Computed values

rev-vdW-DF2 predicts that AlSbSeSi in P3m1, no. 156 has a bulk modulus of 27 GPa.
DFT (LDA) predicts that WOCl<sub>4</sub> (tungsten(VI) oxytetrachloride) in I4, no. 79 ((001) biaxial strain, ε = +1%) has an energy relative to the unstrained cell of 0.547 meV/atom and a mean in-plane stress, positive in tension of 0.454 GPa.
rev-vdW-DF2 predicts that ordered Ga<sub>0.2</sub>Sc<sub>0.6</sub>In<sub>0.2</sub>N in Imm2, no. 44 (remark: doubtful: it includes the strain energy of another functional's geometry) has a formation energy of -1.23 eV/atom.
DFT-HSE06 predicts that AuLaO<sub>2</sub> in P6<sub>3</sub>/mmc, no. 194 has a calculated band gap of 1.28 eV.
PET-OMat-S (machine-learned potential) predicts that RbVOBr3Cl in P1 (remark: doubtful: it relaxed to a cell whose proportions differ from the given one's by over 8%) has a shear modulus (Hill average) of 2.93 GPa, a Young's modulus (Hill average) of 7.37 GPa, a highest zone-centre vibration of the computed cell of 1002 cm⁻¹, an energy of mixing from RbVOBr4 and RbVOCl4 in the C2 structure of -0.336 meV/atom, a Poisson's ratio (Hill average) of 0.257 and a longitudinal speed of sound in a polycrystal of 1.714 km/s.
GFN1-xTB (tight binding) gives Co3NiSi8 in Pm-3m (+1.5% biaxial strain in the (110) plane) an energy relative to the unstrained cell of 3.299 meV/atom and a mean in-plane stress, positive in tension of 2.297 GPa.
DFT-PBEsol gives RuN2 in Pnnm (at 6 GPa) a lowest optical phonon at the zone centre (negative if imaginary) of 200.2 cm⁻¹.
PBEsol+D3(BJ) gives GeLi<sub>2</sub>Te<sub>4</sub>Zn in I-4, no. 82 a hole mass (harmonic mean over directions) of 0.312 m_e.
HISS predicts that AgIn in P2<sub>1</sub>/m, no. 11 has a volume of 21.0 Å³/atom.
SevenNet-l3i5 (machine-learned potential) gives Ba<sub>2</sub>O<sub>6</sub>SnTi in Fm-3m, no. 225 a formation energy of -2.65 eV/atom.
DFT-HSE06 gives Ta2VSi2Ge in Cmmm a density of states within about 0.2 eV of the Fermi level of 0.391 states/eV per atom.
DFT-PBEsol predicts that AlPSi in P3m1, no. 156 (uniaxially strained by -3% along [0001]) has an energy relative to the unstrained cell of 9.178 meV/atom and a uniaxial stress, positive in tension of -4.759 GPa.